{"formula": "freestanding Hf₀.₅Zr₀.₅O₂ membrane with (101) faces and 5 cation layers, derived from the tetragonal P42/nmc polymorph", "case": "indices based on a 3.6 × 3.6 × 5.2 Å unit cell, alternating Hf/Zr layers, 4 extra O (peroxo) per 45 Å² on each side", "xc": "r2SCAN+rVV10", "remark": "not checked against measurements; it may have no barrier to the lower form; only metastable; the k-mesh can miss a band edge", "electron affinity Eea of the termination with the higher vacuum energy, using the bulk conduction band edge [eV]": 3.46, "E_vac − E_CBM(bulk) at the face with the lower vacuum level [eV]": 3.00}
{"formula": "free-standing (001)-cut membrane of rutile-structured TiO₂ (P42/mnm) comprising 3 cationic layers", "case": "symmetry-restricted, without adsorbates", "xc": "HSE06 on r2SCAN+rVV10 geometries", "remark": "not checked against measurements; keeps its phase only while its symmetry is held; the k-mesh can miss a band edge", "electron affinity E_vac − EC (bulk EC, avg. of both faces) [eV]": 3.16}
{"formula": "freestanding (100)-oriented cubic fluorite CeO₂ (Fm-3m) film 6 cation layers thick", "case": "1 NH₃(ads) per side per cell, cell area 29 Å²", "xc": "r2SCAN+rVV10", "remark": "not checked against measurements; sensitive to the arrangement of H; the k-mesh can miss a band edge", "electron affinity E_vac − EC (bulk EC, avg. of both faces) [eV]": 4.19}
{"formula": "free-standing (101) slab of polar orthorhombic (Pca21) ZrO₂ with 8 cation layers", "case": "polar c axis, 3 O adsorbed as peroxide per 37 Å² cell on each surface", "xc": "one-shot HSE06 on r2SCAN+rVV10 orbitals and geometries", "remark": "not checked against measurements; the k-mesh can miss a band edge", "electron affinity (EA) based on the bulk conduction band edge, on the face with positive polarisation charge [eV]": 2.22, "electron affinity from the bulk CBM at the negative polar surface [eV]": 4.17}
{"formula": "a free-standing (111) film of 5 cation layers cut from monoclinic (P21/c) HfO2", "case": "1×2 cell, bare", "xc": "one-shot HSE06 on r2SCAN+rVV10 orbitals and geometries", "remark": "not checked against measurements; the k-mesh can miss a band edge", "electron affinity E_vac − EC (bulk EC, avg. of both faces) [eV]": 2.35}
{"formula": "(100) slab in vacuum with 6 cation layers cleaved from bulk rock-salt GaN (space group Fm-3m)", "case": "unpassivated", "xc": "HSE06 on r2SCAN+rVV10 geometries", "remark": "not checked against measurements; the k-mesh can miss a band edge", "electron affinity E_vac − EC (bulk EC, avg. of both faces) [eV]": 3.29}
{"formula": "isolated slab of 3 cation layers cut parallel to the (001) plane of β-Ga₂O₃ (space group C2/m)", "case": "indices defined for lattice constants 12.2, 3.0, 5.8 Å, nothing adsorbed", "xc": "one-shot HSE06 on r2SCAN+rVV10 orbitals and geometries", "remark": "not checked against measurements; it may have no barrier to the lower form; only metastable; the k-mesh can miss a band edge", "electron affinity Eea of the termination with the higher vacuum energy, using the bulk conduction band edge [eV]": 5.03, "E_vac − E_CBM(bulk) at the face with the lower vacuum level [eV]": 4.93}